DFT results

At the r2SCAN level, Cu2ZnSnSe2S2 (Pmn21) shows a volume of 21.4 Å^3/atom. At the r2SCAN0 level, monoclinic YPtF7 (P2_1) shows a volume of 14.0 Å^3/atom.